DFT results

1. SiH3SiHSiH3/CO-covered tetragonal MoSi2(112) (Si-terminated, 9.7 CO/nm²), 1.24 nm² cell: rev-vdW-DF2 (remark: the surface itself rearranges; the layer rearranges into a lower form than its reference; the layer has a lower arrangement that the search missed; may include a further rebuilding of the surface) shortest bond from adsorbate Si to surface Si 2.38 angstrom, max. Si-H bond length (adsorbate) 1.51 angstrom, length of the Si–Si bond in the adsorbed state 2.35 angstrom